DFT results

A substitutional N impurity at the O site (NO) in rhombohedral barium titanium oxide was studied in r2SCAN with HSE06 band edges (remark: a further charge may be stable; this method missed its lab check), where its highest stable charge equals 5 e and its lowest stable charge equals -1 e.